Calculated properties

Formula; Space group; Case; Functional; Remark; Surface energy per unit area [J m⁻²]
HfMoC; P3m1; (11-20) surface plane, film 4.7 angstroms in thickness; PBE; -; 2.62
BiGaO3; R3c; (11-20) surface plane, film 8.3 angstroms in thickness; PBEsol+D3; doubtful: it includes the strain energy of another functional's geometry; 1.46
ordered Ta0.5Nb0.5N; P-3m1; (10-10) surface plane, film 7.5 angstroms in thickness; PET-OMAD-S (machine-learned potential); -; 2.01
ordered Hg0.5Zn0.5Se0.5Te0.5; R3m; (11-20) surface plane, film 8.6 angstroms in thickness; r²SCAN; doubtful: it includes the strain energy of another functional's geometry; 0.23